{"compound": "bare Mo(110)", "system": "surface Mo atom (bonded to H and 10 Mo, and to C of the adsorbate; level with the adsorbate-free surface's top heavy atom; one of 3 alike) beside intact adsorbed Mo(C6H6)2, coverage 0.89 per nm²", "method": "RPBE ΔSCF on r²SCAN+rVV10 geometries", "remark": "its lab check passed, but had no case like this; partly dissociated, with a bond stretched by over 18%; at best metastable, as a reacted form is lower", "Mo 3d5/2 core-electron binding energy (CEBE) from EF on a scale anchored to one measured line [eV]": 227.69, "molybdenum 3d5/2 core-electron binding energy shift (ΔCEBE) from the same level in the substrate [eV]": -0.20}